crystal & space group & system & method & result \\
\hline
ordered InSe$_{0.5}$S$_{0.5}$ & P-6m2 & -0.8% equibiaxial strain in (0001) & SevenNet-l3i5+D3(BJ) (machine-learned potential) & E(ε) − E(0) 1.060 meV per atom; average in-plane stress (σ$_{xx}$ + σ$_{yy}$)/2 (tensile > 0) -0.760 GPa \\
ScPb$_2$NbO$_6$ & Amm2 & -0.5% equibiaxial strain in (001) & PET-OMAD-S (machine-learned potential) & E(ε) − E(0) 0.497 meV per atom; average in-plane stress (σ$_{xx}$ + σ$_{yy}$)/2 (tensile > 0) -1.182 GPa \\
CuPt-ordered InAs$_{0.5}$Sb$_{0.5}$ & R3m & +3.6% shear, axes [1-100] and [11-20] & PET-MAD-S 1.6 (machine-learned potential) & E(ε) − E(0) 2.721 meV per atom; tangential stress 0.824 GPa \\
Al2GeSiO7 & Cm & -2.25% biaxial strain in the (001) plane & GGA-PBEsol & E(ε) − E(0) 10.20 meV per atom; average in-plane stress (σ$_{xx}$ + σ$_{yy}$)/2 (tensile > 0) -6.858 GPa \\
Si$_5$CGe$_4$ & I-4m2 & +1% equibiaxial strain in (001) & PET-OMAD-S (machine-learned potential) & E(ε) − E(0) 1.775 meV per atom; average in-plane stress (σ$_{xx}$ + σ$_{yy}$)/2 (tensile > 0) 1.509 GPa \\
Sn$_2$GeSiO$_8$ & Cmmm & uniaxially strained by -2% along [010] & MACE-MPA-0+D3(BJ) (machine-learned potential) & E(ε) − E(0) 5.721 meV per atom; stress along the uniaxial loading direction (positive for tension) -9.086 GPa \\
BaSrZrSnO6 & F-43m & -2% biaxial strain in the (001) plane & DFT-LDA & E(ε) − E(0) 13.84 meV per atom; average in-plane stress (σ$_{xx}$ + σ$_{yy}$)/2 (tensile > 0) -8.322 GPa \\
CaBi2SnO6 & R-3 & +0.75% biaxial strain in the (0001) plane & AM05 & E(ε) − E(0) 0.899 meV per atom; average in-plane stress (σ$_{xx}$ + σ$_{yy}$)/2 (tensile > 0) 1.508 GPa \\
BaSiO$_3$ (barium metasilicate) & Amm2 & -1% equibiaxial strain in (001) & MACE-MPA-0 (machine-learned potential) & E(ε) − E(0) 2.131 meV per atom; average in-plane stress (σ$_{xx}$ + σ$_{yy}$)/2 (tensile > 0) -2.472 GPa \\
tetragonal BaTiO3 & P4mm & +0.8% uniaxial strain along [001] & GGA-PBE & E(ε) − E(0) 0.062 meV per atom; stress along the uniaxial loading direction (positive for tension) 0.383 GPa \\
Cd$_2$SnMgO$_4$ & Pmm2 & +0.8% equibiaxial strain in (001) & PET-MAD-S 1.6 (machine-learned potential) & E(ε) − E(0) 0.746 meV per atom; average in-plane stress (σ$_{xx}$ + σ$_{yy}$)/2 (tensile > 0) 0.934 GPa \\
TaW$_2$ & Fmmm & -2.4% equibiaxial strain in (001) & EAM (force field) & E(ε) − E(0) 30.13 meV per atom; average in-plane stress (σ$_{xx}$ + σ$_{yy}$)/2 (tensile > 0) -12.81 GPa \\